First-principles data

rhombohedral ZnInGaO4 (indium gallium zinc oxide) (R3m, rhombohedral), As on the Zn site, ordered model, q = +3, n_def = 1×10²⁰ cm⁻³, without phonon-carrier scattering by PBEsol (partly with r2SCAN force constants) + T-matrix and Boltzmann transport (remark: the same calculation in r2SCAN missed its lab check on dopants that give free carriers; the defect's scattering is probably a little low; the real, disordered material conducts heat much less well) -> mean phonon-defect scattering rate (0.5 THz) 0.12 ns⁻¹, mean phonon-defect scattering rate (1 THz) 2.2 ns⁻¹, mean phonon-defect scattering rate (1.5 THz) 15 ns⁻¹, mean phonon-defect scattering rate (2 THz) 97 ns⁻¹, mean phonon-defect scattering rate (3 THz) 85 ns⁻¹, mean phonon-defect scattering rate (4 THz) 110 ns⁻¹
α-alumina, Nb on the Al site, defect charge -1, spin moment 3 μB, concentration 1·10²⁰ cm⁻³, neglecting scattering by free electrons and holes by HSE06 (partly with r2SCAN force constants) + T-matrix and Boltzmann transport (remark: the same calculation in r2SCAN missed its lab check on dopants that give free carriers; the defect's scattering is probably a little low; leaves out scattering by the defect's spin or reorientation) -> mean phonon-defect scattering rate (2 THz) 1.4 ns⁻¹, mean phonon-defect scattering rate (3 THz) 9.9 ns⁻¹, mean phonon-defect scattering rate (4 THz) 63 ns⁻¹, mean phonon-defect scattering rate (6 THz) 220 ns⁻¹, mean phonon-defect scattering rate (8 THz) 150 ns⁻¹, mean phonon-defect scattering rate (12 THz) 160 ns⁻¹
wurtzite ZnO (P63mc), C on Zn's site, charge +2, C relaxed off the site, no free-carrier scattering, 1e20 defects/cm³ by r2SCAN + T-matrix and Boltzmann transport (remark: this method missed its lab check on dopants that give free carriers; the defect's scattering is probably a little low; the longest shear waves are probably too slow; rough, as an atom is too loosely held to be harmonic) -> mean phonon-defect scattering rate (0.5 THz) 0.47 ns⁻¹, mean phonon-defect scattering rate (1 THz) 16 ns⁻¹
cubic C (carbon) (Fd-3m, cubic), Ge at a substitutional site, electrically neutral, 1x10^20 defects/cc by PBEsol (partly with r2SCAN force constants) + T-matrix and Boltzmann transport (remark: the same calculation in r2SCAN missed its lab check) -> mean phonon-defect scattering rate (4 THz) 1.8 ns⁻¹, mean phonon-defect scattering rate (6 THz) 21 ns⁻¹, mean phonon-defect scattering rate (8 THz) 440 ns⁻¹, mean phonon-defect scattering rate (12 THz) 110 ns⁻¹, mean phonon-defect scattering rate (16 THz) 96 ns⁻¹, mean phonon-defect scattering rate (24 THz) 89 ns⁻¹